Si$_{2}$N$_{2}$O/Si(001), Si dangling bond (backed by three Si, a centre of the Pb family) near the interface, 0.8 Å into the Si from interface 1, total charge 0, reaction: Si-H + H′2 → Si-H′ + HH′ / r²SCAN (remark: one path at one site in one model; the same calculation in HSE06 missed its lab check) / forward barrier height 2.38 eV / reverse activation energy 2.48 eV / ΔE$_{rxn}$ -0.10 eV
Si$_{4}$O$_{5}$N$_{2}$/Si(001), Si dangling bond (backed by three Si, a model of the Pb1 centre) near the interface, 1.0 Å into the Si from interface 2, total charge 0, reaction: Si-H + HF → Si-F + H2 / r²SCAN (remark: one path at one site in one model; not checked against measurements) / forward barrier height 1.32 eV / reverse activation energy 1.83 eV / ΔE$_{rxn}$ -0.50 eV
Ga dangling bond back-bonded to three N atoms near the interface of SiO$_{2}$ on the polar faces of Al$_{0.25}$Ga$_{0.75}$N, 0.6 Å into the Al0.25Ga0.75N from interface 1, the metal face, (0001), of Al0.25Ga0.75N against SiO2, total charge 0, reaction: Ga• + H2 → Ga-H + H / LC-ωPBE (remark: one path at one site in one model; the H2 is bound to the site; the released atom ends up bonded, not free; not checked against measurements) / forward barrier height 1.28 eV / reverse activation energy 1.24 eV / ΔE$_{rxn}$ 0.04 eV
an O vacancy near the interface of amorphous SiO2 on amorphous InGaZnO4 (model 2), 2.1 Å into the amorphous InGaZnO4 from interface 2, total charge +2, reaction: H in the O vacancy + H on a nearby anion → the vacancy + H2 / r²SCAN (remark: one path at one site in one model; not checked against measurements) / forward barrier height 0.91 eV / reverse activation energy 0.04 eV / ΔE$_{rxn}$ 0.87 eV
an O vacancy near the interface of amorphous HfO2 on amorphous InGaZn4O7, 1.8 Å into the amorphous HfO2 from interface 2, total charge +2, reaction: H in the O vacancy + H on a nearby anion → the vacancy + H2 / HISS (remark: one path at one site in one model; not checked against measurements) / forward barrier height 1.18 eV
undercoordinated Si atom with three O neighbours near the interface in model 3 of SiO$_{2}$ on Si(001), 3.6 Å into the amorphous SiO2 from interface 2, total charge 0, reaction: Si• + H2O → Si-OH + H / r2SCAN+rVV10 (remark: one path at one site in one model; the released atom ends up bonded, not free; not checked against measurements) / forward barrier height 0.93 eV
non-defect O atom near the interface of a-InGaZnO$_{4}$ with an a-HfO$_{2}$ overlayer, 2.8 Å into the amorphous InGaZnO4 from interface 2, total charge +1, reaction: O-H → H on another O, sought towards the channel's middle / HSE (remark: one path at one site in one model; not checked against measurements) / forward barrier height 0.52 eV / reverse activation energy 0.18 eV / ΔE$_{rxn}$ 0.33 eV
an N dangling bond (backed by three Ga) near the interface of Al2O3 on Al0.25Ga0.75N(0001), 1.0 Å into the Al0.25Ga0.75N from interface 2, the N face, (000-1), of Al0.25Ga0.75N against Al2O3, total charge 0, reaction: N• + H2 → N-H + H / RPBE (remark: one path at one site in one model; a doubtful saddle; no saddle lies above both ends; the start was held apart, and is no minimum; not checked against measurements) / forward barrier height 0.00 eV
Si dangling-bond defect backed by Ge, O and Si, one each, near the interface of HfO$_{2}$/SiO$_{2}$ on Si$_{0.75}$Ge$_{0.25}$(001) strained to Si, 0.6 Å into the Si0.75Ge0.25 from interface 1, the upper (001) face of Si0.75Ge0.25 against SiO2, total charge 0, reaction: Si-H + HF → Si-F + H2 / HSE (remark: one path at one site in one model; more than one step, with one saddle converged; not checked against measurements) / forward barrier height 0.78 eV / reverse activation energy 2.32 eV
a regular Zn-O bond near the interface of amorphous Al2O3 on amorphous In3GaZn2O8, 0.6 Å into the amorphous In3GaZn2O8 from interface 2, total charge 0, reaction: Zn-O + H2 → Zn-H + H-O / r2SCAN+rVV10 (remark: one path at one site in one model; may include a change elsewhere in the stack; the reactants have a lower arrangement; not checked against measurements) / forward barrier height 0.14 eV / ΔE$_{rxn}$ -0.89 eV
Si_3≡C• defect near the interface of SiO$_{2}$ on the polar faces of 4H-SiC, 0.8 Å into the 4H-SiC from interface 2, the C face, (000-1), of 4H-SiC against SiO2, total charge 0, reaction: C• + HF → C-F + H / LC-ωPBE (remark: one path at one site in one model; not checked against measurements) / forward barrier height 3.59 eV / reverse activation energy 1.09 eV / ΔE$_{rxn}$ 2.50 eV
near-interfacial V_O in an amorphous HfO$_{2}$/SiO$_{2}$ bilayer, both layers amorphous, 1.5 Å into the amorphous SiO2 from interface 1, total charge 0, reaction: the O vacancy + H2 → 2 H on its cations / RPBE (remark: one path at one site in one model; the H2 is bound to the site; not checked against measurements) / forward barrier height 0.20 eV / reverse activation energy 0.77 eV / ΔE$_{rxn}$ -0.58 eV
near-interfacial V_O in an amorphous Al$_{2}$O$_{3}$/SiO$_{2}$ bilayer, both layers amorphous, 2.6 Å into the amorphous Al2O3 from interface 1, total charge +1, reaction: H in the O vacancy → the vacancy + H on a nearby anion / HSE (remark: one path at one site in one model; not checked against measurements) / forward barrier height 3.54 eV
near-interface N dangling bond back-bonded to two Si for Si$_{3}$N$_{4}$ on polar GaN faces, 2.4 Å into the amorphous Si3N4 from interface 2, the N face, (000-1), of GaN against Si3N4, total charge 0, reaction: N-H + H′2 → N-H′ + HH′ / HSE (remark: one path at one site in one model; an end point may not be fully relaxed; more than one step, with one saddle converged; the path dips below its start; not checked against measurements) / forward barrier height 1.10 eV
ordinary Ga–O bond in the vicinity of the interface of amorphous HfO$_{2}$ on amorphous InGa$_{3}$Zn$_{2}$O$_{8}$, 2.2 Å into the amorphous InGa3Zn2O8 from interface 1, total charge 0, reaction: Ga-O + HF → Ga-F + H-O / HISS (remark: one path at one site in one model; the bonds that change differ from those named; an end point may not be fully relaxed; more than one step, with one saddle converged; the path dips below its start; not checked against measurements) / forward barrier height 0.72 eV
regular Si-O bond near the interface of HfO2/SiO2 on Si(001), 1.7 Å into the amorphous SiO2 from interface 1, the upper (001) face of Si against SiO2, total charge 0, reaction: among the atoms of Si-O + H2O, a step that breaks Hf-O and O-H and forms O-H and Si-O / RPBE (remark: one path at one site in one model; a more direct path may be much lower; not checked against measurements) / forward barrier height 2.79 eV / reverse activation energy 0.46 eV